Calculated properties

Within GGA-PBE, ilmenite sodium antimonate (No. 148) (+1.2% biaxial strain in the (0001) plane) is found to have an ε$_{s}$ of 8.4.

Experiment gives Si3N4 (P63/m) a static permittivity of 7.9 (ceramic, hot-pressed, at 10 GHz). Within GGA-PBEsol, beta-silicon nitride (started as P63/m) is found to have an ε$_{s}$ of 8.3.

Within GGA-PBE, Be1 S2 Zn1 (No. 156) (-3% biaxial strain in the (0001) plane) is found to have an ε$_{s}$ of 8.0.

Ge3 N8 Zr3 (No. 44) was studied in GGA-PBEsol (remark: doubtful), where its ε$_{s}$ equals 33.5.